DFT results

orthorhombic MgCd3Se3Te [Pmm2], +1% isotropic strain within the (001) plane / SOGGA / density of states within about 0.2 eV of the Fermi level 0.215 states/eV per atom / energy relative to the unstrained cell 1.438 meV/atom / mean in-plane stress, positive in tension 1.118 GPa
Co5Ga4Al [P4/mmm] / DFT-PBEsol (remark: doubtful: the average over energy may be far from the value at the Fermi level itself, and can even change the other way) / density of states within about 0.2 eV of the Fermi level 0.625 states/eV per atom
FePb [P6/mmm], spins parallel / PBEsol+SOC / density of states within about 0.2 eV of the Fermi level 0.809 states/eV per atom / largest spin moment on one atom 2.280 μB / largest orbital moment on one atom, in size 0.087 μB
tetragonal CuHfN2 [I41/amd] / DFT-PBEsol / density of states within about 0.2 eV of the Fermi level 0.418 states/eV per atom
trigonal Pb7Bi2 [P-31m], -0.8% isotropic strain within the (0001) plane / DFT (r2SCAN) (remark: doubtful: the k-mesh, or the interpolation on it, may be too coarse) / density of states within about 0.2 eV of the Fermi level 0.596 states/eV per atom / energy relative to the unstrained cell 1.189 meV/atom / mean in-plane stress, positive in tension -0.659 GPa
orthorhombic Cr5Ru3 [Cmmm], constrained to the Cr5Fe3 lattice / DFT-PBEsol / density of states within about 0.2 eV of the Fermi level 0.979 states/eV per atom / shear modulus (Hill average) 137.8 GPa / Young's modulus (Hill average) 376.2 GPa / Poisson's ratio (Hill average) 0.365 / longitudinal speed of sound in a polycrystal 7.792 km/s / transverse speed of sound in a polycrystal 3.592 km/s
Ba3Pd2Cd2 [Immm] / DFT-PBEsol / density of states within about 0.2 eV of the Fermi level 0.533 states/eV per atom
tetragonal NiAuIn4 [P4/mmm] / DFT (r2SCAN) / density of states within about 0.2 eV of the Fermi level 0.346 states/eV per atom
tetragonal Ti4MoWNi2 [P4/mmm] / DFT (LDA) / density of states within about 0.2 eV of the Fermi level 0.959 states/eV per atom
Cd5S3SeTe [R3m], at 2 GPa / WC / density of states within about 0.2 eV of the Fermi level 0.140 states/eV per atom
TaNb6 [I4/mmm], +1.6% biaxial strain in the (001) plane / hybrid DFT (HSE06) (remark: doubtful: the k-mesh, or the interpolation on it, may be too coarse) / density of states within about 0.2 eV of the Fermi level 1.178 states/eV per atom
orthorhombic Zr3Ga5 [Pmmm] / MVS / density of states within about 0.2 eV of the Fermi level 0.443 states/eV per atom
hexagonal Co3Ni [P-6m2], +1% isotropic strain within the (0001) plane / DFT (LDA) / density of states within about 0.2 eV of the Fermi level 0.998 states/eV per atom / mean Fermi velocity 2.937 10⁵ m/s / spin polarisation near the Fermi level -61.45 % / largest spin moment on one atom 1.535 μB / energy relative to the unstrained cell 3.049 meV/atom / mean in-plane stress, positive in tension 4.750 GPa
rhombohedral Ba2Pd6GaAs [R-3m] / MS-B86bl / density of states within about 0.2 eV of the Fermi level 0.320 states/eV per atom
rhombohedral Y5O [R-3m] / DFT (r2SCAN) / density of states within about 0.2 eV of the Fermi level 0.892 states/eV per atom / shear modulus (Hill average) 25.01 GPa / Young's modulus (Hill average) 64.80 GPa / elastic constant C11 107.0 GPa / elastic constant C12 33.53 GPa / elastic constant C13 19.94 GPa
hexagonal RuAl3 [P63/mmc] / r²SCAN+rVV10 / density of states within about 0.2 eV of the Fermi level 0.243 states/eV per atom
trigonal RuTi2O6 [P312] / mBEEF / density of states within about 0.2 eV of the Fermi level 0.299 states/eV per atom / spin polarisation near the Fermi level -99.31 % / largest spin moment on one atom 1.360 μB
tetragonal MgAl2Ga [I-4m2] / SCAN / density of states within about 0.2 eV of the Fermi level 0.350 states/eV per atom / mean Fermi velocity 12.74 10⁵ m/s
tetragonal FeCo3Al2 [P4/mmm], uniaxially strained by +1% along [001], zero transverse strain / DFT-PBEsol / density of states within about 0.2 eV of the Fermi level 0.391 states/eV per atom / spin polarisation near the Fermi level 22.20 % / largest spin moment on one atom 2.771 μB / magnetocrystalline anisotropy (positive for an easy axis) 0.033 meV/atom / magnetocrystalline anisotropy per volume (positive for an easy axis) 0.466 MJ/m³ / orbital moment of the most magnetic element 0.051 μB
VZrS2Se2 [C2/m] / BEEF-vdW / density of states within about 0.2 eV of the Fermi level 0.508 states/eV per atom / spin polarisation near the Fermi level 84.34 % / largest spin moment on one atom 1.200 μB
tetragonal LaOs2Ge2 [I4/mmm] / MGGAC / density of states within about 0.2 eV of the Fermi level 0.524 states/eV per atom
tetragonal Mo3Al2 [P4/mbm] / DFT-PBEsol / density of states within about 0.2 eV of the Fermi level 0.834 states/eV per atom
Ta3Cr5 [Cmmm] / DFT-PBEsol / density of states within about 0.2 eV of the Fermi level 0.647 states/eV per atom
rhombohedral ordered Sn0.5Si0.125Ge0.375 [R3m], uniaxial strain ∥ [0001]: -0.75% / DFT-PBEsol / density of states within about 0.2 eV of the Fermi level 0.130 states/eV per atom / energy relative to the unstrained cell 0.477 meV/atom / uniaxial stress, positive in tension -0.632 GPa